DFT results

| compound | space group | system | theory | remark | result |
|---|---|---|---|---|---|
| o-HfO2 | Pca21, #29 | substitutional yttrium on the hafnium site, total magnetic moment 2 μB for q = +1 and 1 μB for q = 0 | DFT-r2SCAN | the same atoms are lower as another defect; one charge would lose its carrier to a band; the host itself traps this carrier about as well; this method missed its lab check | (+/0) thermodynamic transition level above the valence band edge -0.12 eV; (+/0) thermodynamic transition level below the conduction band edge 5.05 eV |
| NbSi2(10-12) slab with one O atom substituted at the Nb site 1.2 Å below its Si-terminated surface | - | optimized geometry has O off its nominal site | rev-vdW-DF2 | this method missed its lab check on pure metals | substitution energy of O for Nb (O referenced to gas-phase H2O minus H2, Nb to solid Nb) 1.57 eV; segregation energy relative to the equivalent site 4.1 Å below the surface (negative if this site is favored) -2.44 eV |
| single N-for-O substitution in an amorphous oxide with cation composition In:Ga:Zn = 1:3:2 | - | O site, original bond lengths Ga–O 1.84 Å, Zn–O 1.98 Å, Ga–O 2.01 Å, Zn–O 2.16 Å | DFT-r2SCAN | a learned potential made the glass; not checked against measurements, and a related check on crystals missed; the RPA puts such levels lower in energy; one site in one model | (+/-) thermodynamic transition level below the conduction band edge 0.84 eV |
| NW | Pm-3m, #221 | titanium interstitial defect | PBEsol on r2SCAN geometries | not checked against measurements | heat of solution of Ti from bulk titanium -2.82 eV |
| Ag2CaGe2 | I4/mmm, #139 | - | DFT-r2SCAN | not checked against measurements | (ρ₀λ)_a, constant mean free path 18.7 ×10⁻¹⁶ Ω m²; ρ₀λ product along c (constant mean free path approximation) 11.9 ×10⁻¹⁶ Ω m²; orientation-averaged ρ₀λ figure of merit in the constant-mean-free-path approximation 15.7 ×10⁻¹⁶ Ω m² |
| [Ru(NH3)2(H2O)4]3+ in water | - | oct., spin mult. 2 | ωB97M-V/SMD//B3LYP-D4 with no outer waters | - | HOMO energy level (E_HOMO) -10.529 eV; energy of the lowest unoccupied molecular orbital (which may be diffuse) -1.601 eV; solvation energy from a continuum solvent model -1910.9 kJ mol⁻¹; electric dipole moment with respect to the center of mass 3.51 D |
| Ge | - | complex formed by a hydrogen interstitial defect and a substitutional nitrogen atom, at the measured lattice, charge 0, C3v symmetry, local vibrational mode: the highest of 4, mainly a stretch of N-H | DFT-PBEsol | rough, as the stretch pulls hard on its neighbours | harmonic frequency calculated in the 64-atom host supercell with one k-point 2595 cm⁻¹ |
| gas-phase dissociative electron attachment e⁻ + SbMe2(iPr) → SbMe(iPr)⁻ + CH3 | - | - | ωB97M-V//ωB97X-D3(BJ) | not checked against measurements | thermodynamic threshold energy at 0 K 1.58 eV |
| a-SiO2 with F coverage of 4.1 nm⁻² | - | C atom (in C4H12HfO4; bonded to 3 H and O; C-O 1.45 Å) of reacted Hf(OMe)4 (split into C3H9HfO3 (on O) and CH3O (on Si)), coverage 0.69 × 10¹⁴ cm⁻² | r2SCAN on r2SCAN+rVV10 geometries | one small patch, and a learned potential made the glass; the surface is metastable, as it has a lower form; other products may be lower | ground-state partial charge on C from Bader analysis 0.40 e; C Bader charge (core-hole state, incl. hole charge) -0.62 e; extra electrons in the adsorbate's Bader volumes with the core hole relative to the ground state (overestimate of charge transfer) 0.12 |
| a-Ga-Zn-O (cation ratio Ga:Zn = 1:2) | - | O atom (bonded to 1 Ga and 3 Zn at 1.91 to 2.04 Å), pristine structure from quench run 1 | DFT-r2SCAN | such values missed their lab check; a learned potential made the glass | ¹⁷O quadrupole coupling constant (C_Q) 1.79 MHz; quadrupolar asymmetry 0.81 |
| amorphous InGaZnO4 (cooled at 3 K/ps) | - | O atom (bonded to 1 In, 1 Ga and 1 Zn; 3.46 Å from the defect) at interstitial H (charge +1; as a hydroxyl; nearest metals Zn at 2.3 Å, In at 2.7 Å, In at 2.7 Å, In at 2.8 Å and Zn at 3.0 Å) | LAK on r2SCAN geometries | such values missed their lab check; a learned potential made the glass | ¹⁷O quadrupole coupling constant (C_Q) 4.09 MHz |
| In-Ga-Zn oxide (amorphous, 1:4:1 metal atomic ratio) | - | O atom (neighbours Ga at 1.90 Å (which has 4 O), Ga at 1.91 Å (4 O), In at 2.25 Å (4 O), Zn at 2.48 Å (5 O); 3.08 Å from the defect) at an O vacancy (charge +1; the missing O was bonded to 1 In and 1 Ga; nearest metals Ga at 1.9 Å, In at 1.9 Å, Ga at 2.7 Å, Zn at 3.0 Å and Ga at 3.6 Å) | DFT-r2SCAN | not checked against measurements; a learned potential made the glass; this form is never the stable one in HSE06 | oxygen-17 isotropic hyperfine coupling (HFC) -63.7 MHz; smallest-magnitude principal value of the ¹⁷O hyperfine tensor -50.1 MHz; intermediate-magnitude principal component of the oxygen-17 hyperfine interaction -50.5 MHz; largest-magnitude principal value of the ¹⁷O hyperfine tensor -90.4 MHz |